compound, space group, functional, result
Mn3O2(BO3), No. 10, r2SCAN+U, occupation n_3d per Mn atom 5.1; normalized first moment of the occupied Mn 3d projected density of states about the VBM -3.23 eV; occupation n_2p per B atom 1.0; normalized first moment of the occupied B 2p projected density of states about the VBM -6.02 eV; occupation n_2p per O atom 5.1; normalized first moment of the occupied O 2p projected density of states about the VBM -4.44 eV
Sc2CoAl8, No. 123, r²SCAN, occupation n_3d per Sc atom 2.2; barycentre of the filled part of the Sc 3d band referenced to the Fermi energy -2.16 eV; occupation n_3d per Co atom 8.1; barycentre of the filled part of the Co 3d band referenced to the Fermi energy -1.99 eV; occupation n_3p per Al atom 2.2; barycentre of the filled part of the Al 3p band referenced to the Fermi energy -3.64 eV
YMg2GaGe2, No. 26, r²SCAN, occupation n_4s per Ge atom 1.5; barycentre of the filled part of the Ge 4s band referenced to the Fermi energy -8.83 eV; occupation n_4p per Ge atom 3.5; barycentre of the filled part of the Ge 4p band referenced to the Fermi energy -3.02 eV
Y2RuRhAl, Imm2, r²SCAN, occupation n_3p per Al atom 2.0; barycentre of the filled part of the Al 3p band referenced to the Fermi energy -2.93 eV